First-principles data

At the DFT-PBEsol level, the TiGeSi(001) surface in C2/c (6.5 Å thick) shows a density of states within about 0.2 eV of the Fermi level of 0.977 states/eV per atom.
According to DFT-PBEsol, the SnGe(0001) surface in R-3m (7.2 Å film with H-terminated surfaces) has a density of states within about 0.2 eV of the Fermi level of 0.025 states/eV per atom.